Calculated properties

YRhSn2 [Cmcm] was studied in r2SCAN meta-GGA, where its Im ε_inter at ħω = 0.5 eV equals 26, its Im ε_inter at ħω = 0.75 eV equals 32, its Im ε_inter at ħω = 1 eV equals 21, its Im ε_inter at ħω = 1.25 eV equals 26, its Im ε_inter at ħω = 1.5 eV equals 22 and its Im ε_inter at ħω = 2 eV equals 18.

Within r2SCAN meta-GGA, tetragonal GaRuLa [P4/nmm, No. 129] is found to have an Im ε_inter at ħω = 0.5 eV of 42, an Im ε_inter at ħω = 0.75 eV of 31, an Im ε_inter at ħω = 1 eV of 22, an Im ε_inter at ħω = 1.25 eV of 24, an Im ε_inter at ħω = 1.5 eV of 22 and an Im ε_inter at ħω = 2 eV of 24.

Within r2SCAN meta-GGA, tetragonal HfMg5 [P4/mmm, No. 123] is found to have an Im ε_inter at ħω = 0.5 eV of 47, an Im ε_inter at ħω = 0.75 eV of 58, an Im ε_inter at ħω = 1 eV of 73, an Im ε_inter at ħω = 1.25 eV of 70, an Im ε_inter at ħω = 1.5 eV of 40 and an Im ε_inter at ħω = 2 eV of 25.

Within r2SCAN meta-GGA, L21 AlMnPd2 is found to have an Im ε_inter at ħω = 0.5 eV of 9.6, an Im ε_inter at ħω = 0.75 eV of 5.8, an Im ε_inter at ħω = 1 eV of 7.0, an Im ε_inter at ħω = 1.25 eV of 7.8, an Im ε_inter at ħω = 1.5 eV of 7.6 and an Im ε_inter at ħω = 2 eV of 6.6.

HfBe [Cmcm] was studied in r2SCAN meta-GGA, where its Im ε_inter at ħω = 0.5 eV equals 56, its Im ε_inter at ħω = 0.75 eV equals 43, its Im ε_inter at ħω = 1 eV equals 32, its Im ε_inter at ħω = 1.25 eV equals 22, its Im ε_inter at ħω = 1.5 eV equals 15 and its Im ε_inter at ħω = 2 eV equals 13.

Sr2ZnReO6 [I4/m] was studied in r2SCAN meta-GGA, where its Im ε_inter at ħω = 0.5 eV equals 7.5, its Im ε_inter at ħω = 0.75 eV equals 0.94, its Im ε_inter at ħω = 1 eV equals 0.09, its Im ε_inter at ħω = 1.25 eV equals 0.00, its Im ε_inter at ħω = 1.5 eV equals 0.00 and its Im ε_inter at ħω = 2 eV equals 0.00.

Within r2SCAN meta-GGA, Hf2ZrP [Cmcm] is found to have an Im ε_inter at ħω = 0.5 eV of 24, an Im ε_inter at ħω = 0.75 eV of 26, an Im ε_inter at ħω = 1 eV of 31, an Im ε_inter at ħω = 1.25 eV of 27, an Im ε_inter at ħω = 1.5 eV of 27 and an Im ε_inter at ħω = 2 eV of 22.

monoclinic Sn2InSr2 [C2/m, No. 12] was studied in r2SCAN meta-GGA, where its Im ε_inter at ħω = 0.5 eV equals 36, its Im ε_inter at ħω = 0.75 eV equals 21, its Im ε_inter at ħω = 1 eV equals 22, its Im ε_inter at ħω = 1.25 eV equals 18, its Im ε_inter at ħω = 1.5 eV equals 20 and its Im ε_inter at ħω = 2 eV equals 19.

LaCuAl3 [I4mm] was studied in r2SCAN meta-GGA, where its Im ε_inter at ħω = 0.5 eV equals 48, its Im ε_inter at ħω = 0.75 eV equals 42, its Im ε_inter at ħω = 1 eV equals 33, its Im ε_inter at ħω = 1.25 eV equals 33, its Im ε_inter at ħω = 1.5 eV equals 27 and its Im ε_inter at ħω = 2 eV equals 25.

Within r2SCAN meta-GGA, tetragonal Sn2Pt4Ba [I4/mcm, No. 140] is found to have an Im ε_inter at ħω = 3 eV of 10 and an Im ε_inter at ħω = 5 eV of 7.6.

tetragonal Sn4GaMg3Ba2 [P-4m2, No. 115] was studied in r2SCAN meta-GGA, where its Im ε_inter at ħω = 0.5 eV equals 27, its Im ε_inter at ħω = 0.75 eV equals 11, its Im ε_inter at ħω = 1 eV equals 11, its Im ε_inter at ħω = 1.25 eV equals 13, its Im ε_inter at ħω = 1.5 eV equals 17 and its Im ε_inter at ħω = 2 eV equals 20.

tetragonal BiIn2Zn2 [P4/mbm, No. 127] was studied in r2SCAN meta-GGA, where its Im ε_inter at ħω = 3 eV equals 8.8 and its Im ε_inter at ħω = 5 eV equals 2.0.

Within r2SCAN meta-GGA, hexagonal InPd3Sr2 [P63/mmc, No. 194] is found to have an Im ε_inter at ħω = 0.5 eV of 51, an Im ε_inter at ħω = 0.75 eV of 45, an Im ε_inter at ħω = 1 eV of 27, an Im ε_inter at ħω = 1.25 eV of 20, an Im ε_inter at ħω = 1.5 eV of 19 and an Im ε_inter at ħω = 2 eV of 13.

ErCo2B2 [I4/mmm] was studied in r2SCAN meta-GGA, where its Im ε_inter at ħω = 0.5 eV equals 17, its Im ε_inter at ħω = 0.75 eV equals 21, its Im ε_inter at ħω = 1 eV equals 31, its Im ε_inter at ħω = 1.25 eV equals 23, its Im ε_inter at ħω = 1.5 eV equals 17 and its Im ε_inter at ħω = 2 eV equals 16.

Within r2SCAN+rVV10, Ba2Au4SnSb3 [P-4m2] is found to have an Im ε_inter at ħω = 3 eV of 13 and an Im ε_inter at ħω = 5 eV of 7.0.

Within r2SCAN meta-GGA, La2Rh4AgSb3 [P-4m2] is found to have an Im ε_inter at ħω = 0.5 eV of 43, an Im ε_inter at ħω = 0.75 eV of 40, an Im ε_inter at ħω = 1 eV of 35, an Im ε_inter at ħω = 1.25 eV of 24, an Im ε_inter at ħω = 1.5 eV of 18 and an Im ε_inter at ħω = 2 eV of 15.

MgZr3Zn2 [P4/mmm] was studied in r2SCAN meta-GGA, where its Im ε_inter at ħω = 3 eV equals 13 and its Im ε_inter at ħω = 5 eV equals 6.3.

monoclinic Sn2Ba3Sb4 [C2/m, No. 12] was studied in r2SCAN+rVV10, where its Im ε_inter at ħω = 3 eV equals 14 and its Im ε_inter at ħω = 5 eV equals 6.5.

InSn3 [Immm] was studied in r2SCAN meta-GGA, where its Im ε_inter at ħω = 0.5 eV equals 104, its Im ε_inter at ħω = 0.75 eV equals 47, its Im ε_inter at ħω = 1 eV equals 34, its Im ε_inter at ħω = 1.25 eV equals 39, its Im ε_inter at ħω = 1.5 eV equals 49 and its Im ε_inter at ħω = 2 eV equals 29.

Ca5AgSn4 [P4/mmm] was studied in r2SCAN meta-GGA, where its Im ε_inter at ħω = 3 eV equals 8.5 and its Im ε_inter at ħω = 5 eV equals 5.8.

Within r2SCAN meta-GGA, cubic Fe4MoMg [F-43m, No. 216] is found to have an Im ε_inter at ħω = 0.5 eV of 61, an Im ε_inter at ħω = 0.75 eV of 64, an Im ε_inter at ħω = 1 eV of 44, an Im ε_inter at ħω = 1.25 eV of 37, an Im ε_inter at ħω = 1.5 eV of 37 and an Im ε_inter at ħω = 2 eV of 24.

Within r2SCAN meta-GGA, monoclinic GaZnAg3Mg [P21/m, No. 11] is found to have an Im ε_inter at ħω = 3 eV of 8.5 and an Im ε_inter at ħω = 5 eV of 2.6.

Within r2SCAN meta-GGA, LuNiAl [P-62m] is found to have an Im ε_inter at ħω = 0.5 eV of 53, an Im ε_inter at ħω = 0.75 eV of 45, an Im ε_inter at ħω = 1 eV of 30, an Im ε_inter at ħω = 1.25 eV of 23, an Im ε_inter at ħω = 1.5 eV of 15 and an Im ε_inter at ħω = 2 eV of 18.

rhombohedral Co3MnTa2 [R-3m, No. 166] was studied in r2SCAN meta-GGA, where its Im ε_inter at ħω = 0.5 eV equals 94, its Im ε_inter at ħω = 0.75 eV equals 54, its Im ε_inter at ħω = 1 eV equals 49, its Im ε_inter at ħω = 1.25 eV equals 50, its Im ε_inter at ħω = 1.5 eV equals 46 and its Im ε_inter at ħω = 2 eV equals 29.

Within r2SCAN meta-GGA, orthorhombic RhY2Si [Amm2, No. 38] is found to have an Im ε_inter at ħω = 0.5 eV of 63, an Im ε_inter at ħω = 0.75 eV of 42, an Im ε_inter at ħω = 1 eV of 35, an Im ε_inter at ħω = 1.25 eV of 36, an Im ε_inter at ħω = 1.5 eV of 30 and an Im ε_inter at ħω = 2 eV of 17.

hexagonal Rh3Co [P63/mmc, No. 194] was studied in r2SCAN meta-GGA, where its Im ε_inter at ħω = 0.5 eV equals 131, its Im ε_inter at ħω = 0.75 eV equals 98, its Im ε_inter at ħω = 1 eV equals 68, its Im ε_inter at ħω = 1.25 eV equals 61, its Im ε_inter at ħω = 1.5 eV equals 55 and its Im ε_inter at ħω = 2 eV equals 35.

tetragonal AlPt4Sc5 [P4/mmm, No. 123] was studied in r2SCAN meta-GGA, where its Im ε_inter at ħω = 3 eV equals 6.2 and its Im ε_inter at ħω = 5 eV equals 17.

Within r2SCAN meta-GGA, Lu3SnC [Pm-3m] is found to have an Im ε_inter at ħω = 3 eV of 11 and an Im ε_inter at ħω = 5 eV of 5.2.

Within r2SCAN meta-GGA, hexagonal PdScAs [P-62m, No. 189] is found to have an Im ε_inter at ħω = 0.5 eV of 18, an Im ε_inter at ħω = 0.75 eV of 13, an Im ε_inter at ħω = 1 eV of 14, an Im ε_inter at ħω = 1.25 eV of 18, an Im ε_inter at ħω = 1.5 eV of 21 and an Im ε_inter at ħω = 2 eV of 17.

Tl4OTe [P21/m] was studied in r2SCAN+rVV10, where its Im ε_inter at ħω = 3 eV equals 15 and its Im ε_inter at ħω = 5 eV equals 6.3.

Within r2SCAN meta-GGA, monoclinic Au2PdBa4 [C2/m, No. 12] is found to have an Im ε_inter at ħω = 0.5 eV of 39, an Im ε_inter at ħω = 0.75 eV of 26, an Im ε_inter at ħω = 1 eV of 18, an Im ε_inter at ħω = 1.25 eV of 18, an Im ε_inter at ħω = 1.5 eV of 15 and an Im ε_inter at ħω = 2 eV of 8.0.

Hf4Bi2SbAs [P-3m1] was studied in r2SCAN meta-GGA, where its Im ε_inter at ħω = 0.5 eV equals 53, its Im ε_inter at ħω = 0.75 eV equals 42, its Im ε_inter at ħω = 1 eV equals 34, its Im ε_inter at ħω = 1.25 eV equals 27, its Im ε_inter at ħω = 1.5 eV equals 21 and its Im ε_inter at ħω = 2 eV equals 16.